clean (111) surface of copper, reaction Co(CO)3(NO) → Co(CO)3* + NO*, surface cell area 0.88 nm², p = 10 Pa by transition-state theory on optB88-vdW//r2SCAN+rVV10 (remark: r2SCAN+rVV10 missed its lab check on sticking probabilities; a structure isn't fully relaxed; the product can fall back, so it assumes a further step that takes 1 s; with estimated vibrations) → log10 of the net rate per site in s⁻¹, ignoring competing reactions (150 °C) -3.5, log10 of the net rate per site in s⁻¹, ignoring competing reactions (250 °C) -5.3, log10 of the net rate per site in s⁻¹, ignoring competing reactions (350 °C) -6.5, log10 of the net rate per site in s⁻¹, ignoring competing reactions (450 °C) -7.4